Simulation summary

formula & symmetry & functional & result \\
\hline
C6H14CuO8 & P21/c & r2SCAN+rVV10 & electron mass (at 7° from a) 2.7 m_e; electron mass (along b) 8.4 m_e; electron mass (at 7° from the normal to the ab plane) 17 m_e \\
LiTi2(AsO4)3 & R-3c & r2SCAN & electron mass (in the ab plane) 3.7 m_e; electron mass (along c) 3.2 m_e \\
strontium chromium osmium oxide (Sr2CrOsO6) & R-3 & r2SCAN+U & electron mass (in the ab plane) 2.2 m_e; electron mass (along c) 2.1 m_e \\
tetragonal tungsten bronze K2YNb5O15 & - & r2SCAN & electron mass (in the ab plane) 3.0 m_e; electron mass (along c) 0.48 m_e \\
InSiTe3 & P-31m & r2SCAN+rVV10 & electron mass (in the ab plane) 0.36 m_e; electron mass (along c) 0.33 m_e \\
bismuth zinc oxide (Bi4ZnO9) & P2/c & r2SCAN & electron mass (at 13° from the normal to the bc plane) 0.78 m_e; electron mass (along b) 1.5 m_e; electron mass (at 13° from c) 4.1 m_e \\
lithium iron oxide (Li3Fe3O8) & C2/m & r2SCAN+U & electron mass (at 12° from a) 0.90 m_e; electron mass (along b) 1.1 m_e; electron mass (at 12° from the normal to the ab plane) 1.2 m_e \\
RbHClF & Ima2 & r2SCAN & electron mass (along a) 0.48 m_e; electron mass (along b) 0.48 m_e; electron mass (along c) 0.49 m_e \\
RuHCl5 & C2/c & r2SCAN+rVV10 & electron mass (along c) 3.0 m_e; electron mass (along b) 48 m_e \\
neodymium iridium oxide (Nd3IrO7) & P21/c & r2SCAN & electron mass (along b) 3.8 m_e; electron mass (at 14° from c) 9.1 m_e; electron mass (at 14° from the normal to the bc plane) 24 m_e \\
C18H8Cl4O2 & C2/c & r2SCAN+rVV10 & electron mass (along b) 2.5 m_e; electron mass (at 3° from [10−1]) 2.7 m_e; electron mass (at 9° from [101]) 3.5 m_e \\
C7H5BrO2 & C2/c & r2SCAN+rVV10 & electron mass (normal to the bc plane) 8.5 m_e; electron mass (along b) 14 m_e; electron mass (along c) 33 m_e \\
europium iodide (EuI2) & Pnma & r2SCAN+rVV10 & electron mass (along b) 0.60 m_e; electron mass (along c) 0.88 m_e; electron mass (along a) 0.99 m_e \\
Rb2AuAsS4 & P21/m & r2SCAN+rVV10 & electron mass (along b) 0.24 m_e; electron mass (at 16° from [101]) 0.81 m_e; electron mass (at 5° from [10−1]) 1.1 m_e \\
La2Hf2O5Se2 & I4/mmm & r2SCAN & electron mass (in the ab plane) 0.44 m_e \\
KCu2InCl6 & R-3 & r2SCAN+rVV10 & electron mass (in the ab plane) 0.48 m_e; electron mass (along c) 0.96 m_e \\
C8H16CuN8Pt & P-1 & r2SCAN+rVV10 & electron mass (at 8° from b) 13 m_e; electron mass (at 19° from the normal to the ab plane) 32 m_e \\
RbAc(SO4)2 & P-1 & r2SCAN & electron mass (at 10° from [11−1]) 0.48 m_e; electron mass (at 13° from [1−10]) 0.52 m_e; electron mass (at 14° from [101]) 0.53 m_e \\
BaBiBS4 & P21/m & r2SCAN & electron mass (along b) 0.30 m_e; electron mass (at 3° from [101]) 1.0 m_e; electron mass (at 19° from [10−1]) 2.9 m_e \\
zirconium selenide (ZrSe2) & R-3m & r2SCAN+rVV10 & electron mass (in the ab plane) 0.37 m_e; electron mass (along c) 0.78 m_e \\
Sr4PSe2Cl & I4/mmm & r2SCAN+rVV10 & electron mass (in the ab plane) 0.37 m_e; electron mass (along c) 0.52 m_e \\
C15H11Br2MnN3 & C2/c & r2SCAN+rVV10 & electron mass (along b) 6.8 m_e; electron mass (along a) 15 m_e \\
In(SeH)Se & Pc & r2SCAN+rVV10 & electron mass (at 15° from the normal to the ab plane) 0.18 m_e; electron mass (along b) 0.19 m_e; electron mass (at 15° from a) 0.21 m_e \\
Na2NbO3F & P4/nmm & r2SCAN & electron mass (in the ab plane) 0.31 m_e \\